crystal, system, theory, remark, result
anatase (titanium dioxide), "vacancy–Mg defect pair (V_{O}–Mg_{Ti}), charge 0, atom: Ti with 5 O at 1.77 to 2.01 Å, 2.2 Å from the defect", PBEsol ΔSCF on r2SCAN geometries, "such values missed their lab check, which had only other elements", Ti 2p core-level shift (CLS) referenced to the ideal bulk crystal -0.38 eV
(010)-oriented monoclinic HfO2 between two (001)-oriented TiN electrodes with O added at an areal density of 7.5 nm⁻², Ti atom (bonded to 3 O at 1.99 to 2.10 Å and 3 N at 2.10 to 2.21 Å; 4.0 Å from the defect's centre; 0.4 Å outside the electrode's outer plane) at Al on N's site (in the electrode's outer plane) in a stack, r2SCAN ΔSCF, atoms' shifts narrowly missed their lab check; one small model of the interface; includes a wider rearrangement of the stack; atoms move off their sites, "ΔBE (Ti 2p, same atom, with defect minus without) 0.12 eV"